First-principles data

| formula | case | theory | remark | result |
|---|---|---|---|---|
| cation-codoped polar orthorhombic Hf0.5Zr0.5O2 containing Mg (6.25% of cation sites) and Nb (12.5% of cation sites) | at zero stress, single quasirandom Hf13Zr13Nb4Mg2O64 supercell without domain walls, tensor axes: 1 long axis, 3 along P (P = 0 in fluorite) | HSE06 | not checked against measurements | C11 293 GPa; C22 386 GPa; C33 384 GPa; C23 120 GPa; C13 73 GPa; C12 109 GPa |
| cation-codoped polar orthorhombic Hf0.5Zr0.5O2 containing Sr (6.25% of cation sites) and Nb (12.5% of cation sites) | at zero stress, single quasirandom Hf13Zr13Nb4Sr2O64 supercell without domain walls, tensor axes: 1 long axis, 3 along P (P = 0 in fluorite) | PBEsol | not checked against measurements | C11 313 GPa; C22 352 GPa; C33 365 GPa; C23 126 GPa; C13 105 GPa; C12 125 GPa |
| polar orthorhombic (Pca21) Hf0.5Zr0.5O2 with S on 1.56% of the anion sites | stress-free, one quasi-random Hf16Zr16O63S cell, single domain, axis 1 the long one and 3 along the polarization as counted from fluorite | HSE06 | not checked against measurements | C11 360 GPa; C22 397 GPa; C33 385 GPa; C23 128 GPa; C13 99 GPa; C12 140 GPa |
| wurtzite ZnS with Cd on 33.3% of the cation sites | stress-free, one quasi-random Zn32Cd16S48 cell, single domain | r2SCAN | not checked against measurements | C11 109 GPa; C12 56 GPa; C13 46 GPa; C33 126 GPa; C44 23 GPa |
| cation-codoped polar orthorhombic HfO2 containing Ba (3.12% of cation sites) and Mo (3.12% of cation sites) | at zero stress, single quasirandom Hf30BaMoO64 supercell without domain walls, tensor axes: 1 long axis, 3 along P (P = 0 in fluorite) | PBEsol | not checked against measurements | C11 318 GPa; C22 367 GPa; C33 349 GPa; C23 128 GPa; C13 96 GPa; C12 129 GPa |
| cation-codoped polar orthorhombic Hf0.5Zr0.5O2 containing Sc (12.5% of cation sites) and Mo (6.25% of cation sites) | at zero stress, single quasirandom Hf13Zr13Sc4Mo2O64 supercell without domain walls, tensor axes: 1 long axis, 3 along P (P = 0 in fluorite) | PBEsol | not checked against measurements | C11 313 GPa; C22 350 GPa; C33 355 GPa; C23 114 GPa; C13 89 GPa; C12 116 GPa |
| cation-codoped polar orthorhombic ZrO2 containing Sr (3.12% of cation sites) and Nb (6.25% of cation sites) | at zero stress, single quasirandom Zr29Nb2SrO64 supercell without domain walls, tensor axes: 1 long axis, 3 along P (P = 0 in fluorite) | HSE06 | not checked against measurements | C11 314 GPa; C22 382 GPa; C33 376 GPa; C23 124 GPa; C13 88 GPa; C12 119 GPa |
| polar orthorhombic Hf0.5Zr0.5O2 (space group Pca2_1) with 12.5% of the cations replaced by Gd and 6.25% of the anions replaced by F | at zero stress, single quasirandom Hf14Zr14Gd4O60F4 supercell without domain walls, tensor axes: 1 long axis, 3 along P (P = 0 in fluorite) | HSE06 | not checked against measurements | C11 338 GPa; C22 380 GPa; C33 374 GPa; C23 129 GPa; C13 102 GPa; C12 133 GPa |
| Y-doped polar orthorhombic Hf0.75Zr0.25O2 (Pca2₁) with Y on 12.5% of cation sites and charge-compensating vacancies on 3.12% of O sites | at zero stress, single quasirandom Hf21Zr7Y4O62 supercell without domain walls, tensor axes: 1 long axis, 3 along P (P = 0 in fluorite) | LDA | not checked against measurements | C11 362 GPa; C22 393 GPa; C33 396 GPa; C23 142 GPa; C13 133 GPa; C12 160 GPa |
| wurtzite Zn0.67Mg0.33O with Ge on 4.17% of the cation sites and compensating vacancies on 4.17% of the cation sites | stress-free, one quasi-random Zn28Mg16Ge2O48 cell, single domain | r²SCAN+rVV10 | not checked against measurements | C11 185 GPa; C12 109 GPa; C13 91 GPa; C33 152 GPa; C44 41 GPa |
| FE-phase HfO2 (Pca21) with [La] = 6.25% of cation sites, compensating [V_O] = 1.56% of O sites and the dopants filling consecutive cation c-planes one by one | fully relaxed Hf30La2O63 supercell, single-domain, x_1 along the long axis and x_3 along P, with P referenced to fluorite | HSE06 | not checked against measurements | C11 345 GPa; C22 391 GPa; C33 375 GPa; C23 125 GPa; C13 94 GPa; C12 135 GPa |
| polar orthorhombic ZrO2 (space group Pca2_1) with 3.12% of the cations replaced by Al and 1.56% of the anions replaced by H | at zero stress, single quasirandom Zr31AlO63H supercell without domain walls, tensor axes: 1 long axis, 3 along P (P = 0 in fluorite) | r2SCAN | not checked against measurements | C11 338 GPa; C22 378 GPa; C33 371 GPa; C23 124 GPa; C13 99 GPa; C12 129 GPa |
| polar orthorhombic Hf0.5Zr0.5O2 (space group Pca2_1) with 12.5% of the cations replaced by Y and 6.25% of the anions replaced by F | at zero stress, single quasirandom Hf14Zr14Y4O60F4 supercell without domain walls, tensor axes: 1 long axis, 3 along P (P = 0 in fluorite) | PBEsol | not checked against measurements | C11 345 GPa; C22 364 GPa; C33 359 GPa; C23 127 GPa; C13 110 GPa; C12 140 GPa |
| wurtzite GaN co-doped with Ca (4.17% of cation sites) and Ge (4.17% of cation sites) | zero stress, one Ga44Ca2Ge2N48 special quasirandom structure (SQS), single-domain | r²SCAN+rVV10 | not checked against measurements | C11 341 GPa; C12 133 GPa; C13 102 GPa; C33 371 GPa; C44 90 GPa |
| cation-codoped polar orthorhombic HfO2 containing Y (3.12% of cation sites) and V (3.12% of cation sites) | at zero stress, single quasirandom Hf30YVO64 supercell without domain walls, tensor axes: 1 long axis, 3 along P (P = 0 in fluorite) | r²SCAN+rVV10 | not checked against measurements | C11 338 GPa; C22 392 GPa; C33 388 GPa; C23 125 GPa; C13 97 GPa; C12 126 GPa |
| cation-codoped polar orthorhombic ZrO2 containing Sr (6.25% of cation sites) and Ta (12.5% of cation sites) | at zero stress, single quasirandom Zr26Ta4Sr2O64 supercell without domain walls, tensor axes: 1 long axis, 3 along P (P = 0 in fluorite) | r²SCAN+rVV10 | not checked against measurements | C11 315 GPa; C22 362 GPa; C33 373 GPa; C23 128 GPa; C13 103 GPa; C12 126 GPa |